Computed values

With GFN1-xTB (tight binding), we obtain for SnGe6Si (No. 6) a volume of 24.9 Å^3/atom. Calculations on WReO6 (No. 123) (under biaxial strain of -1.5% in the (110) plane) with PET-MAD-S 1.6 (machine-learned potential) yield a volume of 13.2 Å^3/atom.